First-principles data

At the r2SCAN+rVV10 with HSE06 band edges level, a terbium vacancy defect in strontium terbium aluminum selenide Sr2TbAlSe5 (space group Cmc21) (in the growth that favours it most) (remark: further charges may be stable) shows a defect formation energy E^f for a mid-gap Fermi level of 1.79 eV. According to r2SCAN with HSE06 band edges, a gallium vacancy defect in zinc indium gallium oxide Zn3InGaO6 (space group R3m) (in the growth that favours it most) has a defect formation energy E^f for a mid-gap Fermi level of 4.51 eV.